DFT results

| Formula | Symmetry | System | Theory | Result |
|---|---|---|---|---|
| AuAg9In2 | Cmmm, #65 | strained +3.38% in shear between [001] and [010] | DFT-PBE | density of states within about 0.4 eV of the Fermi level 0.298 states/eV per atom; energy relative to the unstrained cell 2.175 meV/atom; shear stress 1.112 GPa |
| Ru2Co2PtAl5 | P4mm, #99 | -2.4% uniaxial deformation along [001] | DFT-PBE | volume 12.9 Å³/atom |